Calculated properties

crystal & case & theory & remark & result \\
\hline
amorphous SiO2 with 4.1 OH per nm² & etch step (*O)2SiF2 + CH2F2(g) → (*O)SiF3 + *OCH2F (CH2F2 breaking the Si-O back bond; once the site has reacted with 1 HF), at the Si that starts bonded to F at 1.57, F at 1.58, O at 1.60 and O at 1.61 Å, whose 1.61 Å bond breaks, 1.45 nm² cell & RPBE//r2SCAN+rVV10 & r2SCAN+rVV10 missed its lab check on barriers; one patch of a glass that a learned potential made; one site of one small amorphous model; the surface is metastable, as it has a lower form & activation barrier (from the adsorbed state) 2.66 eV; transition-state energy (relative to the separated reactants) 2.60 eV; reverse barrier 2.64 eV \\
Si(110), with one H on each top Si atom & etch step (*Si)(*SiH)2SiH + HF(g) → (*Si)(*SiH)2SiF + H2(g) (HF replacing H), 1.25 nm² cell & HSE06-D3(BJ)//r2SCAN+rVV10 with a ωB97M-V cluster correction & r2SCAN+rVV10 missed its lab check on barriers & activation barrier (from the adsorbed state) 1.52 eV; transition-state energy (relative to the separated reactants) 1.41 eV; reverse barrier (from the adsorbed products) 2.39 eV \\